originally adsorbate-free amorphous Al2O3 following an uptake of 9.9 HBr per nm², 1.11 nm² cell; r²SCAN+rVV10 (remark: a rebuilt layer, which a real surface needn't reach; from a provisional projection; one patch of a glass that a learned potential made); mean Br-Al ICOHP (added Br bonded to 1 Al): -6.33 eV; mean Br-Al bond order ICOBI (added Br bonded to 1 Al): 0.86